When Mn on Zr's site in monoclinic ZrO2 (P21/c) (charge 0, spin 3/2, about C1 symmetry, nucleus: Zr with 7 O at 2.06 to 2.28 Å, 3.3 Å from the atom with the most spin) is calculated with r²SCAN on HSE06 geometries (remark: hardly checked against measurements for such a metal; the isotropic part is numerically unsure by about 3 MHz; the isotropic part lacks core polarization; in a test radical the isotropic part was over 25% off the all-electron value), the isotropic component of the ⁹¹Zr hyperfine tensor is -3.30 MHz.